Crystal & Symmetry & Functional & Volume [Å³/atom] \\
\hline
La2NiP2 & I4/mmm & r2SCAN meta-GGA & 25 \\
ordered Cs1.5Rb0.5PdSe2 & C2 & r2SCAN meta-GGA & 32 \\
Zr2NbC2 & C2/c & r2SCAN+SOC & 15 \\
Ca2ScAuO6 & Fm-3m & HSE06 hybrid DFT & 12 \\
Ca2AlF8 & C2/m & SevenNet-0 (machine-learned potential) & 13 \\
TaMoNb4W6 & I4/mmm & optB88-vdW & 17 \\
MgCd2Be2Te5 & I-4m2 & GGA-PBEsol & 29 \\
Nb3VFe4Sb4 & P-43m & PET-OMat-S (machine-learned potential) & 17 \\
ZnIn2 & Cmmm & vdW-DF3-opt1 & 22 \\
NiRhCu8 & P2/m & GGA-PBEsol & 11 \\
La2FeZnO6 & R-3 & HSE06 hybrid DFT & 12 \\
H4GeNCl3 & R3 & r2SCAN+D3(BJ) & 18 \\